We ran HSE06 on NbTi₂N₃ (No. 71) (remark: without LO-TO splitting) and found that its highest-frequency Γ mode without LO–TO splitting is 608 1/cm.
We ran r²SCAN+D3(BJ) on WMoS2Se2 (P-6m2) (remark: without LO-TO splitting) and found that its highest-frequency Γ mode without LO–TO splitting is 430 1/cm.
When NiPt₂Fe (No. 123) (-0.5% biaxial strain parallel to (001)) is calculated with GGA-PBEsol (remark: without LO-TO splitting), the highest-frequency Γ mode without LO–TO splitting is 236 1/cm.
When AlCo₂Ta (No. 225) (under biaxial strain of -2.25% in the (001) plane, other dimensions fixed) is calculated with GGA-PBEsol (remark: without LO-TO splitting), the highest-frequency Γ mode without LO–TO splitting is 353 1/cm.